Computed values

Formula  Space group  Theory  Result
calcium palladium silicide (CaPdSi)  No. 14  r2SCAN  spread of the SC gap Δ(k) over the FS (r2SCAN, incl. any SOC correction) 57 %; intrinsic London penetration depth from r²SCAN, with any correction for spin-orbit coupling 84 nm; ξ_clean (r²SCAN, incl. spin-orbit coupling correction, if any) 293 nm; r2SCAN λ⟨ω²⟩ with spin-orbit correction where applied 208 meV²; r2SCAN logarithmically averaged phonon energy ħω_log, with the spin-orbit coupling correction if any 14.0 meV
Sr2GeO4  No. 139  r2SCAN  shear modulus of elasticity 81 GPa; E 201 GPa